We ran r²SCAN+rVV10 on tetragonal Th2Te5 (I4/mmm, no. 139) and found that its transparency bandwidth above the lowest plasmon energy is 0.00 eV, its hyperbolic window width ΔE is 1.06 eV, its C*_ab is 6, its lightness in CIE L*a*b* colour space is 72, its CIELAB a* is -5 and its CIELAB b* is 2.
When D022 HfAl3 is calculated with r²SCAN+rVV10, the ρ is 6.36 g/cm3, the ΔE vs. competing phases is 14 meV per atom, the cohesive energy E_c is 4.90 eV atom⁻¹ and the DOS at the Fermi level is 0.29 per eV per atom.